KPdIn intermetallic (F-43m, #216), at 1.5 GPa; CHGNet 0.3.0 (machine-learned potential); volume 27.2 Å³/atom
Si2GeO6 (C222), +2% uniaxial strain along [100]; PBEsol; electron effective mass 0.53 m_e
SnBiSbTe4, nanosheet, -1.5% biaxial strain in its plane; PBE; computed smallest direct gap 0.900 eV
YNi4C (P6/mmm); PBE; volume 12.2 Å³/atom
wurtzite SiGe (P63mc), -3.6% uniaxial strain along [0001], other dimensions held; Tersoff (force field); lowest optical phonon at the zone centre (negative if imaginary) 118.4 cm⁻¹
Cu3CSe (Pmmm, #47), +1.5% uniaxial strain along [100]; PBE+D3(BJ); computed band gap 0.00 eV
HfTi2Nb2N5 (hafnium titanium niobium nitride) (R3m, #160), -2% uniaxial strain along [11-20]; r2SCAN; volume 10.3 Å³/atom
FeS (iron sulfide) (P4/nmm, #129); MACE-MPA-0 (machine-learned potential) (remark: doubtful: it includes the strain energy of another functional's geometry); formation energy -0.50 eV/atom [measured: FeS (phase not stated): formation enthalpy = -22.8 kcal/mol (298 K)]